DFT results

| Compound | Case | Method | Remark | Result |
|---|---|---|---|---|
| the reaction MoO(NH)(OH)* → MoO(OH)* + NH* on Mo/N-terminated β-Mo2N(001) | - | optB88-vdW//rev-vdW-DF2 | this method puts whole depositions too far uphill | ΔE_rxn (species adsorbed separately) -0.45 eV |
| amorphous SiO2 with a surface Si-CH3 density of 4.1 nm⁻² | O atom (in C11H20O2; bonded to H and C; donating an H bond to O) of reacted 2,2,6,6-tetramethyl-3,5-heptanedione (enol) (turned into C12H23O2 (with CH3 from the slab, on Si)), θ = 0.34 nm⁻² | HSE06 ΔSCF on r2SCAN+rVV10 geometries | its lab check passed, but had no case like this; one small patch, and a learned potential made the glass; other products may be lower | O 1s core-level binding energy (CLBE, from the surface's pre-adsorption vacuum level, aligned to one measured peak) 537.27 eV; ΔEB(O 1s) relative to the substrate line 0.00 eV |